Calculations on Sn_Al in sapphire (alumina) (charge 0, spin 1/2, about C3 symmetry, nucleus: O with 4 Al at 1.86 to 2.01 Å, 3.2 Å from the atom with the most spin, mean of 3 alike) with r2SCAN on HSE06 geometries (remark: this charge is never the stable one) yield a quadrupole coupling eQVzz/h of ¹⁷O of 2.09 MHz and a net spin on the atom (in its Voronoi cell) of 0.013 electrons.